Simulation summary

Crystal; Case; Method; Cl-Cl distance at the transition state (a bond that the reaction breaks) [Å]; Lower bound on the transition state's imaginary frequency [cm-1]
Si(111):H with one H per top Si; etch step Cl2(g) → Cl (on a further Si) + Cl (on its neighbour Si), with the surface's Si-Si and Si-Si and Si-H parted (the first reaction of Cl2 near the Si-Si back bond of (*Si)3SiH), simulation cell with a 1.15 nm² cross-section parallel to the surface; r2SCAN+rVV10; 2.45; 345